Calculated properties

PbSiC2 [P3m1, trigonal] was studied in PBE (remark: without LO-TO splitting), where its highest-frequency Γ mode without LO–TO splitting equals 777 1/cm.

Within PBEsol, ordered RbCaAs0.5Sb0.5 [P4mm, tetragonal] (ε_biax = +1.5% in the (001) plane, all other strains zero) (remark: without LO-TO splitting) is found to have a highest-frequency Γ mode without LO–TO splitting of 201 1/cm.

Al3InP4 [P-43m] (+1% biaxial strain in the (001) plane) was studied in PBEsol (remark: without LO-TO splitting), where its highest-frequency Γ mode without LO–TO splitting equals 418 1/cm.

Cd2AsI [R3m, rhombohedral] was studied in PET-OMat-S+D3(BJ) (machine-learned potential) (remark: without LO-TO splitting), where its highest-frequency Γ mode without LO–TO splitting equals 207 1/cm.